Calculated properties

the reaction MoH(CO)* → Mo(CO)* + H* on Mo(110); harmonic transition-state theory on rev-vdW-DF2 (remark: this method missed its lab check on barriers); log10 k_fwd (s⁻¹) at 200 °C 8.8; log10 k_fwd (s⁻¹) at 300 °C 9.6; log10 k_fwd (s⁻¹) at 400 °C 10.2; log10(k_rev/s⁻¹) at 300 °C, per site at unit coverages 11.1
graphene-supported Re_4 cluster, without surface reaction; DFT-PBEsol (remark: the same calculation in r2SCAN+rVV10 missed its lab check); energy of the heaped or upright form less the flat-lying form -0.89 eV
vapor-phase ligand metathesis of GaF₃ with Al(CH₃)₂Cl giving GaClF₂ and Al(CH₃)₂F; ωB97M-V//ωB97X-D3(BJ) (remark: not checked against measurements); enthalpy of reaction at 298 K -57.8 kJ/mol; reaction Gibbs energy ΔrG at 100 °C and 1 bar -62.0 kJ/mol; reaction Gibbs energy ΔrG at 200 °C and 1 bar -63.1 kJ/mol; reaction Gibbs energy ΔrG at 300 °C and 1 bar -64.2 kJ/mol; reaction Gibbs energy ΔrG at 400 °C and 1 bar -65.4 kJ/mol
the reaction SiH2N(CH3)2* → SiHN(CH3)2* + H* on Si-terminated NiSi2(111); r2SCAN+rVV10//rev-vdW-DF2 (remark: the same calculation in rev-vdW-DF2 missed its lab check); reaction barrier measured from the adsorbed reactant 0.64 eV
h-BN-like AlN with 41.7% In substitution on the cation sublattice, layers constrained to be planar, σ = 0, single SQS configuration, Al₂₈In₂₀N₄₈; DFT-PBEsol (remark: not checked against measurements); total energy difference with respect to the wurtzite phase 321.3 meV per formula unit
monolayer of NbOCl₂ isostructural with NbOI₂, at +2% strain along the metal-oxygen chain axis with the other axis held, relaxed from a polar start; r2SCAN+rVV10 (remark: this method missed its lab check); polar displacement of the metals along the metal-oxygen chain axis 0.181 Å
ordered In₀.₁₂₅Al₀.₈₇₅N [Cm], Ruᵢ center, atomically ordered alloy; DD-RSH-CAM (remark: a lower state may be missing; this method missed its lab check on levels); photoluminescence linewidth at 300 K for recombination of a valence-band hole with the defect in charge state +1 0.70 eV
Al₃Ti [I4/mmm], isolated 1.07 nm thick (001) slab, D022 structure, 5 atomic layers, both faces Al-terminated, 300 K, current along [010]; RPBE on rescaled r2SCAN geometries (remark: not checked against measurements); conductance per unit width in the ballistic limit 5.94 G₀/nm; ballistic Landauer conductance per cross-sectional area G/A 0.425 ×10¹⁵ S/m²; bulk-normalized ballistic conductance per area 0.791; ratio of electrical conductivity to that of the bulk for a common constant relaxation time 0.569
a-Zr₂Al₂O₇, reaction Al-O + NH3 → Al-NH2 + H-O of one molecule with one Al-O bond, at one 1.79 Å bond picked for a low product, with the attacked Al bonded to 4 O, and the leaving O to 2 Al and 1 Zr at angles of 112° and 135° to the bond, with the molecule beside it, before it reacts; r2SCAN+rVV10 (remark: a learned potential made the glass; other bonds change too); leaving-group distance d(Al–O_lg) at the attacked Al 1.82 Å; Al(attacked)–N(molecule) distance 2.65 Å; distance between the attacking molecule's nitrogen and the transferring hydrogen 1.02 Å; r(leaving O···transferred H) 3.04 Å
a-Al₂O₃ (7.2 OH/nm²), reaction [C6H4N3]* + MoO2Cl2 → Cl* + [C6H4N3]MoO2Cl at a full inhibitor layer of benzotriazole (bound by benzotriazole + OH* → C6H4N3* + H2O; 3.6 per nm²), surface cell area 1.11 nm², p = 10 Pa; transition-state theory on rev-vdW-DF2//r2SCAN+rVV10 (remark: not checked against measurements; from a constrained structure, not a true saddle; one patch of a glass that a learned potential made; the slab has a lower form; the top may be a constrained point on the way into the layer; with estimated vibrations); log10 of the net rate per site in s⁻¹ at 250 °C, ignoring competing reactions -18.5; log10 of the net rate per site in s⁻¹ at 400 °C, ignoring competing reactions -14.7; log10 of the net rate per site in s⁻¹ at 550 °C, ignoring competing reactions -12.2
Cu2O(100) with 5.6 bridging OH per nm² (a model of copper's native oxide), reaction O-H* + Hf(NMe2)4 → O-Hf(NMe2)3* + HNMe2 (Hf(NMe2)4 = tetrakis(dimethylamido)hafnium) at a full inhibitor layer of bis(dimethylamino)dimethylsilane (bound by SiMe2(NMe2)2 + H* → SiC4H12N* + C2H7N; 1.4 per nm²), 1.43 nm² cell, gas at 10 Pa; transition-state theory on r2SCAN+rVV10 (remark: not checked against measurements; an unconfirmed saddle; with estimated vibrations); Arrhenius activation energy of the surface reaction starting from the adsorbed state at 250 °C 0.43 eV; lg(A/s⁻¹) for the forward reaction of the adsorbed reactant, T = 250 °C 9.9; log k (base 10, k in s⁻¹) for the surface reaction from the adsorbed state at 250 °C 5.7; base-10 logarithm of the reverse rate coefficient in s⁻¹ at 250 °C 2.0; base-10 logarithm of the reactive sticking coefficient, 250 °C -4.5
SiGe (F-43m) at a substitutional C doping level of 2.2×10²⁰ cm⁻³ (Si-site dopant fraction x = 0.926%), chemically ordered alloy, periodic neutral impurities, r2SCAN lattice of the undoped host, spin-orbit coupling neglected; TASK on r2SCAN geometries (remark: not checked against measurements); L-valley offset from the conduction band edge in the undoped material 0.541 eV
the gas-phase dissociative ionization e⁻ + MoHF2 → MoHF + F⁺ + 2 e⁻; B2GP-PLYP-D3(BJ)//ωB97X-D3(BJ) (remark: not checked against measurements); thermochemical onset at 0 K 22.73 eV
gas-phase dissociation Si(NMe2)3(OEt)⁺ → Si(NMe2)2(OEt) + NMe2⁺; ωB97M-V//ωB97X-D3(BJ) (remark: not checked against measurements; a ground state's spin is unsure; the ion is taken intact, though it has a lower isomer); 0 K dissociation energy 5.95 eV
amorphous InGaZnO₄ generated with a cooling rate of 3 K/ps, 96 O atoms, undefected host, quenched structure no. 7; DFT (r2SCAN) (remark: such values missed their lab check; a learned potential made the glass); all-site mean magnitude of C_Q (e²qQ/h) for ¹⁷O 3.66 MHz; mean oxygen-17 quadrupolar coupling magnitude C_Q for the 47 atoms with 3 metal nearest neighbours 4.82 MHz; mean oxygen-17 quadrupolar coupling magnitude C_Q for the 47 atoms with 4 metal nearest neighbours 2.53 MHz
dissociative ionization of gas-phase ClO₃ by electron impact to give ClO₂⁺ + O + 2e⁻; r2SCAN-D4//ωB97X-D3(BJ) (remark: not checked against measurements); thermochemical onset at 0 K 12.44 eV
rearranged a-Si₃N₄ + F + NH system, recoil ejection of N from the surface, T = 0 K, cell area A = 1.16 nm², outward recoil ⊥ surface, N bound to 3 substrate Si atoms, height −1.35 Å relative to the topmost atom; r2SCAN+rVV10 on r2SCAN geometries (remark: not checked against measurements; a learned potential made the glass); energy cost of removing a neutral nitrogen atom with all atomic positions fixed 9.64 eV
reaction of WO₂Cl₂ with HCOOH to form WO₂(HCOO)Cl and HCl in the gas phase; ωB97X-D3(BJ); ΔrS(298 K, 1 bar) -26.5 J/(mol K); ΔZPE_rxn -10.7 kJ/mol
amorphous SnO2, reaction Sn-O + HF → Sn-F + H-O of one molecule with one Sn-O bond, lowest found in a search over such bonds; rev-vdW-DF2 on r2SCAN+rVV10 geometries (remark: the same calculation in r2SCAN+rVV10 missed its lab check on reaction energies; a learned potential made the glass; the search is unsure in glasses with a metal; the attacked bond doesn't fully break); ΔEr with respect to the isolated gas molecule and the empty glass host (exothermic if < 0) -1.29 eV
wurtzite GaN [P63mc], Cd on Ga's site next to a vacancy of N, net spin 1 μB at charge +1 and 0 μB at charge 0; HISS (remark: one charge is never the lowest (negative U); this method missed its lab check); transition level ε(1+/0) measured from the VBM 1.03 eV; transition level ε(1+/0) measured down from the CBM 3.03 eV
reaction of TiI₄ with N₂H₄ to form Ti(NH₂NH)I₃ and HI in the gas phase; ωB97X-D3(BJ); Ti–I bond distance (reacting bond, first reactant) 2.49 Å; Mayer bond order in reactant 1 of the Ti–I bond involved in the reaction 1.33; atomic charge of Ti in the first reactant from Hirshfeld population analysis 0.17 e; separation between the H and N atoms of the second reactant's reacting bond 1.02 Å; H–N Mayer bond order in the second reactant (reacting bond) 0.99
GaAl7N8 [Cm], As on Ga's site, an ordered alloy, with the pure elements as reservoirs; r2SCAN with HSE06 band edges (remark: not checked against measurements); formation energy for EF in the middle of the band gap 3.52 eV; stable charge state q at midgap EF 2 e
amorphous oxide of Ga and Zn in the atomic ratio 5:1, O atom (neighbours Ga at 1.88 Å (which has 4 O), Ga at 1.89 Å (3 O), Ga at 1.95 Å (5 O); 3.02 Å from the defect) at an O vacancy (charge +1; the missing O was bonded to 2 Ga and 1 Zn; nearest metals Ga at 1.9 Å, Ga at 2.0 Å, Zn at 2.5 Å, Ga at 3.0 Å and Ga at 3.2 Å); LAK on r2SCAN geometries (remark: not checked against measurements; a learned potential made the glass; this form is never the stable one in HSE06); ¹⁷O a_iso -67.1 MHz; smallest-magnitude ¹⁷O A-tensor principal component -58.7 MHz; ¹⁷O hyperfine principal value (intermediate in magnitude) -59.1 MHz; principal value of A(¹⁷O) with the largest magnitude -83.5 MHz
the aqueous cleavage of the Si-O bond of SiF3-OB(OH)2 (a cluster model of borosilicate glass) by acid hydrolysis with H3O⁺, 3 further explicit waters, etchant at 1 mol/L, associative path; ωB97M-V/C-PCM//B3LYP-D4 (remark: this method missed its lab check; probably too high, as the hydronium must stay beside the bond); Gibbs free energy of the reactant complex relative to the separated reactants at 25 °C 43.5 kJ/mol; relative free energy ΔG of the adduct IM1 at 25 °C (separated reactants taken as zero) 51.0 kJ/mol; G(TS2) − ΣG(isolated reactants) for the Si–O bond-forming step at 25 °C 80.5 kJ/mol; ΔG(IM2) relative to isolated reactants (adduct, T = 25 °C) 64.9 kJ/mol; Gibbs energy of the third reaction intermediate (adduct) minus the summed Gibbs energies of the individual reactants at 25 °C 62.8 kJ/mol; free-energy change at 25 °C on going from the separated reactants to the fourth transition state (in which Si–O breaks and H is transferred) 78.0 kJ/mol
Rh₃Pb₂S₂ [R-3m], r2SCAN lattice parameters and atomic positions; DFT-PBEsol; product of bulk resistivity and electron mean free path for current along a, with constant mean free path 20.9 ×10⁻¹⁶ Ω m²; ρ₀λ product along c (constant mean free path approximation) 22.6 ×10⁻¹⁶ Ω m²; product of bulk resistivity and electron mean free path ρ0λ (constant λ, conductivity averaged over directions) 21.4 ×10⁻¹⁶ Ω m²
gas-phase DEA reaction HfCl(OH)₂ + e⁻ → Hf(OH)₂⁻ + Cl; CCSD(T)//ωB97X-D3(BJ) (remark: not checked against measurements); thermochemical onset at 0 K 4.82 eV
gaseous CF2Cl2⁻, doublet, much stretched, anion of: dichlorodifluoromethane; ωB97X-D3(BJ); energy of zero-point vibrations 0.277 eV; lowest vibrational frequency in the harmonic approximation 68 cm⁻¹; largest harmonic wavenumber 1121 cm⁻¹
h-BN [P63/mmc], vacancy of N next to interstitial H, at the measured lattice, charge +1, spin 1/2, about Cs symmetry, nucleus: B with 3 N at 1.44 to 1.49 Å, 2.43 Å from the atom with the most spin, mean of 2 alike; DD-PBE0 on HSE06 geometries (remark: this charge is never the stable one); isotropic ¹¹B hyperfine coupling constant 6.63 MHz; axial part b of the boron-11 hyperfine tensor (where A∥ = a + 2b) 0.89 MHz; ¹¹B quadrupolar coupling constant CQ 3.59 MHz; local spin population from Voronoi analysis 0.006 electrons
tetragonal (P42/nmc) ZrO2 with Si on 6.25% of the cation sites, with the dopants filling adjacent cation planes in turn, normal to the polar phase's c axis, stress-free, Zr30Si2O64 cell; r2SCAN+rVV10 (remark: not checked against measurements); shortest pseudocubic lattice parameter 5.060 Å; intermediate edge length of the pseudocubic cell 5.068 Å; longest pseudocubic lattice parameter 5.192 Å
gaseous GeMe(NMe2), name: (dimethylamido)(methyl)germanium; ωB97M-V//ωB97X-D3(BJ); Ge 4p character of the orbital vacated on vertical ionization 44 %; Ge 4s character of the orbital vacated on vertical ionization 23 %; C 2p character of the orbital vacated on vertical ionization 22 %; H 1s character of the orbital vacated on vertical ionization 4 %; r_rms (ionized orbital, vertical ionization) 1.8 Å
α-cristobalite SiO2(101) with 4.9 single silanols per nm², gain peak (mostly the C-H stretch of CH bonded to two C and Ru; the lower in wavenumber of 2 such) in the infrared difference spectrum (after less before, reacting groups only, field normal to the surface, 20 cm-1 line width) of the step O-H* + Ru(EtCp)(dmpd) → O-Ru(EtCp)* + Hdmpd (dmpd = 2,4-dimethylpentadienyl), 1.6 nm² cell; r2SCAN+rVV10 (remark: not checked against measurements; the product may have lower forms); IR intensity increase ΔI per cell, as one line of the same peak height 1.3 km/mol
CF₄ at the θ-TaN(0001) surface, fully NH-terminated on the next N sites, non-dissociative adsorption, θ = 1.12 nm⁻²; rev-vdW-DF2 (remark: not checked against measurements; an idealized termination); E_ads (negative for stable adsorption) -0.15 eV